Calculated properties

AgCd2AlTe4 [#121] / GW (G0W0 from HSE06) / calculated band gap 2.18 eV
Magnéli phase V5O9 / r2SCAN+U+rVV10 / calculated band gap 0.00 eV; vs experiment: band gap 0.2 eV
Mg4SiS6 [#9] / HSE06 / calculated band gap 3.81 eV
rubidium tungstate (Rb2WO4) [#12] / r²SCAN / calculated band gap 5.22 eV